First-principles data

Compound & Space group & System & Functional & Formation energy [eV per atom] \\
\hline
Ga$_2$Ni$_3$Ge & P2$_1$2$_1$2$_1$, No. 19 & - & DFT-r2SCAN & -0.33 \\
YNiNbO5 & P-1 & - & r²SCAN+U & -2.90 \\
LaWO5 & Cmmm & - & r²SCAN+rVV10 & -2.64 \\
BiBa$_3$P & Pnma, No. 62 & - & r²SCAN+rVV10 & -1.22 \\
Al$_3$Rh$_2$Fe & P$\bar{3}$m1, No. 164 & - & DFT-r2SCAN & -0.83 \\
SiSeF₈ & #216 & - & r²SCAN+rVV10 & -2.41 \\
Zr5TiN2 & Pmmm & - & DFT-r2SCAN & -1.04 \\
RhFe$_2$Ta & P4/mmm, No. 123 & - & DFT-r2SCAN & -0.25 \\
Nb$_4$Gd$_3$O$_3$ & Cm, No. 8 & - & DFT-r2SCAN & -1.78 \\
ZrCa$_3$O$_5$ & P$\bar{1}$, No. 2 & - & DFT-r2SCAN & -3.34 \\
Al$_2$V$_5$C$_3$ & R$\bar{3}$m, No. 166 & - & DFT-r2SCAN & -0.60 \\
PdSi$_3$ & P6$_3$/mmc, No. 194 & - & DFT-r2SCAN & 0.06 \\
RuTiO$_4$ & P2/c, No. 13 & - & DFT-r2SCAN & -2.17 \\
Bi$_2$SO$_5$ & C2, No. 5 & - & r²SCAN+rVV10 & -1.46 \\
ordered Sc$_3$Ge$_{1.8}$Si$_{0.2}$ & P6$_3$mc, No. 186 & nonmagnetic calculation & DFT-r2SCAN & -0.88 \\
AgCuSF6 & P-1 & - & r²SCAN+rVV10 & -1.61 \\